DFT-HSE06 predicts that Sr10PbBi4HfO24 (P-1) has a calculated band gap of 2.3 eV.
DFT-r2SCAN gives tetragonal Li5AuO4 (I-4, No. 82) a calculated band gap of 2.7 eV.
r2SCAN+rVV10 predicts that RbTaMoSe2S2 (Pmm2) has a calculated band gap of 1.2 eV.
DFT-HSE06 predicts that orthorhombic ordered MgTe0.5S0.5 (Pnma, No. 62) has a calculated band gap of 2.6 eV.
DFT-HSE06 predicts that tetragonal Sc2O2Te (I4/mmm, No. 139) has a calculated band gap of 0.6 eV.
r2SCAN+rVV10 gives orthorhombic Ba2SnP2Te (Pnma, No. 62) a calculated band gap of 0.4 eV.
DFT-HSE06 gives AgInSi2As4 (I-4) a calculated band gap of 0.9 eV.
DFT-r2SCAN predicts that LiBrF4 (I-4) has a calculated band gap of 3.8 eV.